Computed values

Q: What does rev-vdW-DF2 give for the Langmuir–Hinshelwood step NH* + O* → OH* + N* on Al/Co-terminated CoAl(110) (remark: this method missed its lab check)?
A: The E_TS − E_IS, with the reactants adsorbed separately as the initial state is 1.42 eV.

Q: What does RPBE//rev-vdW-DF2 give for the surface step CH3CHO* + O* → CH2CHO* + OH* on the (110) face of molybdenum?
A: The E_TS − E_IS, with the reactants adsorbed separately as the initial state is 1.54 eV.

Task: estimate the optB88-vdW//rev-vdW-DF2 result for the surface step CH2C* + O* → CHC* + OH* on the (111) face of copper (remark: the same calculation in rev-vdW-DF2 missed its lab check).
Answer: E_TS − E_IS, with the reactants adsorbed separately as the initial state 0.79 eV

Task: estimate the RPBE//rev-vdW-DF2 result for the elementary step H* + Ti(CH3CH(CH2)CH3)(CH3)Cl2* → CH3CH(CH3)CH3* + Ti(CH3)Cl2* on Al3Ti(110) (Al termination).
Answer: E_TS − E_IS, with the reactants adsorbed separately as the initial state 0.59 eV

Task: estimate the RPBE//rev-vdW-DF2 result for the surface step CH3C(C)O* + O* → CH2C(C)O* + OH* on the (10-15) face of ruthenium.
Answer: E_TS − E_IS, with the reactants adsorbed separately as the initial state 1.31 eV

Task: estimate the rev-vdW-DF2 result for Al(C2H5)3(ads) + TiI4(ads) → Al(C2H5)3I(ads) + TiI3(ads) on Al-terminated γ-TiAl(110) (remark: this method missed its lab check; an adsorbed state has a lower form, perhaps behind a barrier; a lower minimum lies just before the saddle; only an estimate, as no saddle converged; the top lies below the separated reactants or products).
Answer: E_TS − E_IS, with the reactants adsorbed separately as the initial state -0.68 eV

Q: What does rev-vdW-DF2 give for the surface step CHCHC(CHC)CHCH* + O* → CHCHC(CHC)CHC* + OH* on the (0001) face of cobalt (remark: this method missed its lab check)?
A: The E_TS − E_IS, with the reactants adsorbed separately as the initial state is 1.27 eV.

Q: What does RPBE//rev-vdW-DF2 give for the reaction H2* + Cl* → HCl* + H* on Ir(111) precovered with 5.8 I per nm² (1.03 nm² cell) (remark: an adsorbed state may be short-lived; only a state on top of the layer, and a chemisorbed one may have been missed)?
A: The E_TS − E_IS, with the reactants adsorbed separately as the initial state is 0.71 eV.

Q: What does RPBE//rev-vdW-DF2 give for the TaCl5* + SiH3* → TaCl4* + SiH3Cl* step on the (10-12) surface of TaSi2 with Si termination (remark: the barrier may be far too high, as the path may not begin at the reactant's lowest pose; further bonds break past the saddle)?
A: The E_TS − E_IS, with the reactants adsorbed separately as the initial state is 1.15 eV.

Task: estimate the rev-vdW-DF2 result for the reaction of adsorbed cyclo[C(CHCH3)CHCHCHCH] with adsorbed O to adsorbed cyclo[C(CHCH2)CHCHCHCH] and OH on Ni(111) (remark: this method missed its lab check).
Answer: E_TS − E_IS, with the reactants adsorbed separately as the initial state 1.17 eV

Task: estimate the optB88-vdW//rev-vdW-DF2 result for the reaction of adsorbed PtCl2(CO)2 with adsorbed H to give adsorbed PtCl(CO)2 and HCl on silicon-terminated PtSi(011) (lattice constants b < a < c) (remark: the same calculation in rev-vdW-DF2 missed its lab check; a pose with a barely broken bond is lower; further bonds break past the saddle).
Answer: E_TS − E_IS, with the reactants adsorbed separately as the initial state 0.87 eV

Q: What does r2SCAN+rVV10//rev-vdW-DF2 give for the reaction ScCp2Cl* + Al* → ScCp2* + AlCl* on Al/Sc-terminated Al3Sc(111) (remark: the same calculation in rev-vdW-DF2 missed its lab check)?
A: The E_TS − E_IS, with the reactants adsorbed separately as the initial state is 0.53 eV.